wurtzite aluminum nitride [P6_3mc, hexagonal], defect pair of substitutional germanium on the aluminum site and a vacancy on the nitrogen sublattice (Ge_Al–V_N), charge +1, spin 1/2, about Cs symmetry, nucleus: N with 4 Al at 1.86 to 1.90 Å, 4.77 Å from the atom with the most spin, mean of 2 alike by PBEsol on HSE06 geometries => isotropic ¹⁴N hfcc 12.4 MHz, nitrogen-14 anisotropic hyperfine parameter (A∥ − a)/2 2.03 MHz, ¹⁴N nuclear quadrupole coupling constant 0.15 MHz, ∫(ρ↑ − ρ↓) dV over the atom's Voronoi cell 0.044 electrons